1. Ca₃Ir₂Zn₃ in Pnma, orthorhombic: r2SCAN meta-GGA density of states at the Fermi level 0.42 per eV per atom
2. Ba₂Pd₂Ga in Fdd2, orthorhombic: r2SCAN meta-GGA density of states at the Fermi level 0.65 per eV per atom
3. NiZn₂ in P4/mmm, tetragonal: r2SCAN meta-GGA density of states at the Fermi level 0.33 per eV per atom
4. Ti₅Mo₄Zn in P4/mmm, tetragonal: r2SCAN meta-GGA density of states at the Fermi level 1.38 per eV per atom
5. Pt₆AgAuB₂ in P6/mmm, hexagonal: r2SCAN meta-GGA density of states at the Fermi level 0.35 per eV per atom
6. Ti₅In in P6̄2m, hexagonal: r2SCAN meta-GGA density of states at the Fermi level 0.75 per eV per atom
7. Cu6AuSi2 in C2/m: r2SCAN meta-GGA density of states at the Fermi level 0.25 per eV per atom
8. ScHf4N5 in I4/m: r2SCAN meta-GGA density of states at the Fermi level 0.27 per eV per atom
9. Ta₂NbIr in Ama2, orthorhombic: r2SCAN meta-GGA density of states at the Fermi level 0.37 per eV per atom
10. Hf₃NbO in Pm3̄m, cubic: r2SCAN meta-GGA density of states at the Fermi level 0.48 per eV per atom
11. Ca2YMg3 in P4/mmm: r2SCAN meta-GGA density of states at the Fermi level 0.76 per eV per atom
12. terbium disulfide in P4/nmm, tetragonal: r2SCAN meta-GGA density of states at the Fermi level 0.13 per eV per atom
13. GdPd₃As₂ in C2/m, monoclinic: r2SCAN meta-GGA density of states at the Fermi level 0.43 per eV per atom
14. YPt₆Cu in P4/mmm, tetragonal: r2SCAN meta-GGA density of states at the Fermi level 0.97 per eV per atom
15. Sc₂W₄Ga₃C₃ in C2/c, monoclinic: r2SCAN meta-GGA density of states at the Fermi level 0.42 per eV per atom
16. Sr₅Pt₂Ag in I4/mcm, tetragonal: r2SCAN meta-GGA density of states at the Fermi level 0.62 per eV per atom
17. CuCrTe₄ in C2/m, monoclinic: r²SCAN+rVV10 density of states at the Fermi level 0.23 per eV per atom
18. Pd₄Pt₂Au₃ in C2/m, monoclinic: r2SCAN meta-GGA density of states at the Fermi level 0.99 per eV per atom
19. Ba₂PdSb₂ in C2/m, monoclinic: r²SCAN+rVV10 density of states at the Fermi level 0.49 per eV per atom
20. HfTaMn₄ in P3̄m1, trigonal: r2SCAN meta-GGA density of states at the Fermi level 0.63 per eV per atom
21. Nd₂Fe₁₅Al₂ in R3̄m, rhombohedral: r2SCAN meta-GGA density of states at the Fermi level 0.79 per eV per atom
22. NbMo₁₄Cr in P4/mmm, tetragonal: r2SCAN meta-GGA density of states at the Fermi level 0.47 per eV per atom
23. V₂RuIr in Immm, orthorhombic: r2SCAN meta-GGA density of states at the Fermi level 0.46 per eV per atom
24. Y₂Ni₄IrGe₃ in P4̄m2, tetragonal: r2SCAN meta-GGA density of states at the Fermi level 0.80 per eV per atom
25. SrAgAuSn₂ in I4̄m2, tetragonal: r2SCAN meta-GGA density of states at the Fermi level 0.31 per eV per atom
26. KPtNpS₃ in Cmcm, orthorhombic: r2SCAN meta-GGA density of states at the Fermi level 0.31 per eV per atom
27. Sc₄GaGeO in Cmcm, orthorhombic: r2SCAN meta-GGA density of states at the Fermi level 0.61 per eV per atom
28. Mo₂AsS₂ in P2₁/m, monoclinic: r2SCAN meta-GGA density of states at the Fermi level 0.32 per eV per atom
29. La₆Ru₂IrAu in R3, rhombohedral: r2SCAN meta-GGA density of states at the Fermi level 0.49 per eV per atom
30. Ce₂PS in I4₁/amd, tetragonal: r2SCAN meta-GGA density of states at the Fermi level 0.52 per eV per atom
31. FeNi₅Pt₂ in I4/mmm, tetragonal: r2SCAN meta-GGA density of states at the Fermi level 0.80 per eV per atom
32. Eu₂Co(SO₄)₂(TeO₃)₂ in P1̄, triclinic: r²SCAN+U density of states at the Fermi level 0.34 per eV per atom